Calculated properties

Q: What does PBEsol+DMFT give for CoSiTa (F-43m, cubic)?
A: The maximum long-time d-shell magnetic moment in the paramagnetic phase is 0.000 Bohr magnetons and the maximum instantaneous local moment of a d shell is 1.368 Bohr magnetons.

Task: estimate the PBEsol+DMFT result for MgMn6Se5Te2 (R3m) (on the lattice of MgZn6Se5Te2).
Answer: maximum long-time d-shell magnetic moment in the paramagnetic phase 4.776 Bohr magnetons and maximum instantaneous local moment of a d shell 4.800 Bohr magnetons

Task: estimate the PBEsol+DMFT result for Hf2S2Se4V (P-3m1, trigonal) (ε_[0001] = +1.6%, uniaxial).
Answer: maximum long-time d-shell magnetic moment in the paramagnetic phase 0.973 Bohr magnetons, maximum instantaneous local moment of a d shell 1.986 Bohr magnetons and mass enhancement m*/m 1.934

Q: What does PBEsol+DMFT give for CrFe4Ta (P-3m1, trigonal) (using the TaMoFe4 cell parameters)?
A: The maximum long-time d-shell magnetic moment in the paramagnetic phase is 3.567 Bohr magnetons and the maximum instantaneous local moment of a d shell is 3.828 Bohr magnetons.

Task: estimate the PBEsol+DMFT result for cubic perovskite O3PbV.
Answer: maximum long-time d-shell magnetic moment in the paramagnetic phase 0.421 Bohr magnetons, maximum instantaneous local moment of a d shell 1.586 Bohr magnetons and mass enhancement m*/m 1.636

Task: estimate the PBEsol+DMFT result for CoCu3Ni (Imm2, orthorhombic) (under 5 GPa pressure).
Answer: maximum long-time d-shell magnetic moment in the paramagnetic phase 1.097 Bohr magnetons, maximum instantaneous local moment of a d shell 1.627 Bohr magnetons and mass enhancement m*/m 2.828

Q: What does PBEsol+DMFT give for NPTi3 (I4/mcm, tetragonal)?
A: The maximum long-time d-shell magnetic moment in the paramagnetic phase is 0.205 Bohr magnetons, the maximum instantaneous local moment of a d shell is 1.612 Bohr magnetons and the mass enhancement m*/m is 1.224.

Task: estimate the PBEsol+DMFT result for Co2CrMnZr2 (Cmcm, orthorhombic) (+3% isotropic strain within the (100) plane).
Answer: maximum long-time d-shell magnetic moment in the paramagnetic phase 1.307 Bohr magnetons, maximum instantaneous local moment of a d shell 2.397 Bohr magnetons and mass enhancement m*/m 1.827

Task: estimate the PBEsol+DMFT result for PdRh (I41/amd, tetragonal) (ε_[001] = +3%, uniaxial).
Answer: maximum long-time d-shell magnetic moment in the paramagnetic phase 0.272 Bohr magnetons, maximum instantaneous local moment of a d shell 1.318 Bohr magnetons and mass enhancement m*/m 1.309

Q: What does PBEsol+DMFT give for HfO6Ti2 (C2/m, monoclinic)?
A: The maximum long-time d-shell magnetic moment in the paramagnetic phase is 0.000 Bohr magnetons and the maximum instantaneous local moment of a d shell is 1.167 Bohr magnetons.

Task: estimate the PBEsol+DMFT result for RhSr2Zn (Amm2, orthorhombic).
Answer: maximum long-time d-shell magnetic moment in the paramagnetic phase 0.020 Bohr magnetons, maximum instantaneous local moment of a d shell 0.916 Bohr magnetons and mass enhancement m*/m 1.031

Task: estimate the PBEsol+DMFT result for GeNi2V (I4/mmm, tetragonal).
Answer: maximum long-time d-shell magnetic moment in the paramagnetic phase 0.726 Bohr magnetons, maximum instantaneous local moment of a d shell 1.984 Bohr magnetons and mass enhancement m*/m 1.613

Task: estimate the PBEsol+DMFT result for Ca2CrO4 (I4/mmm, tetragonal) ([110]–[001] shear strain: +4.5%).
Answer: maximum long-time d-shell magnetic moment in the paramagnetic phase 1.714 Bohr magnetons, maximum instantaneous local moment of a d shell 2.269 Bohr magnetons and mass enhancement m*/m 3.374

Task: estimate the PBEsol+DMFT result for C2Cr3Ga (P63/mmc, hexagonal) (ε_[11-20] = -0.5%, uniaxial).
Answer: maximum long-time d-shell magnetic moment in the paramagnetic phase 0.524 Bohr magnetons, maximum instantaneous local moment of a d shell 1.976 Bohr magnetons and mass enhancement m*/m 1.463

Task: estimate the PBEsol+DMFT result for Cu2IrNi2 (Imm2, orthorhombic).
Answer: maximum long-time d-shell magnetic moment in the paramagnetic phase 0.281 Bohr magnetons, maximum instantaneous local moment of a d shell 1.045 Bohr magnetons and mass enhancement m*/m 1.504

Task: estimate the PBEsol+DMFT result for Co2FeSi (P42/mmc, tetragonal).
Answer: maximum long-time d-shell magnetic moment in the paramagnetic phase 2.527 Bohr magnetons and maximum instantaneous local moment of a d shell 2.741 Bohr magnetons